First-principles data

Crystal; Case; Method; Remark; Result
(101) facet of SiO2 (α-cristobalite) terminated by NH2 at an areal density of 4.9 nm⁻²; band of the antisymmetric N-H stretch of NH2 bonded to Si (4 modes per cell) at the reacting site after the step N-H* + HfCl4 → N-HfCl3* + HCl, 1.6 nm² cell; r²SCAN+rVV10; "not checked against measurements; one of several forms of this termination; the product may have lower forms"; per-cell infrared absorption intensity for light polarized normal to the surface 14 km/mol
clean Si(111)-2×2 with adatoms; band of the symmetric Ge-H stretch of GeH3 bonded to Si (one mode per cell) at the reacting site after the step GeH4(g) → GeH3* + H* (at an adatom and the nearest rest atom (bare Si and bare Si)), 1.5 nm² cell; PBEsol; "not checked against measurements; the product may have lower forms; rough, from few k-points"; per-cell infrared absorption intensity summed over x and y in the surface plane 1.3 km/mol
β-Si3N4(10-10) with 4.5 NH2 and 4.5 NH per nm²; band of the scissor of NH2 bonded to Si (6 modes per cell), 1.3 nm² cell; r²SCAN+rVV10; not checked against measurements; per-cell infrared absorption intensity for light polarized normal to the surface 130 km/mol
H-covered Ge(001)-2×1; "band of the twist of GeH2 bonded to two Ge (mixed with the wag of GeH2 bonded to two Ge; 2 modes per cell) at the reacting site before the step H* + H* → H2(g) (with both atoms from the first of two neighbouring top atoms that aren't dimerised (GeH-H and GeH-H); each site atom also has an outer H), 2.6 nm² cell"; rev-vdW-DF2; not checked against measurements; per-cell infrared absorption intensity for light polarized normal to the surface 0.0 km/mol